{"formula": "Hf2ZrC", "sg": "C2/m", "xc": "DFT (LDA)", "remark": "doubtful: it includes the strain energy of another functional's geometry", "energy of mixing from Zr3C and Hf3C in the Immm structure [meV/atom]": 7.875}